orthorhombic ScInZnN (No. 63) / PET-MAD-S 1.6 (machine-learned potential) (remark: doubtful: the cell and its end members may not have kept one structure) / mixing energy relative to Sc2ZnN and In2ZnN in the Cmcm structure: -217.0 meV/atom
orthorhombic Sn5Si7 (No. 25), neutral vacancy on the Si sublattice (site 4 of 7), 24-atom cell, Sn-rich / hybrid DFT (HSE06) (remark: doubtful: it includes the strain energy of another functional's geometry) / E_f: 3.00 eV
RbAgHgTe2 (C2/m) / hybrid DFT (HSE06) (remark: doubtful: it includes the strain energy of another functional's geometry) / ΔHf: -0.56 eV atom⁻¹
tetragonal Pd2AuGa2 (No. 127) / DFT (r2SCAN) / near-Fermi-level density of states (DOS, window half-width ≈ 0.2 eV): 0.278 states/eV per atom